{"compound": "MgY2ZrO6", "space_group": "P21/c", "system": "neutral missing Mg atom, 40 atoms per supercell", "method": "DFT (LDA)", "computed widest gap in the density of states around E_F [eV]": 4.243, "computed HOMO-LUMO gap [eV]": 0.000}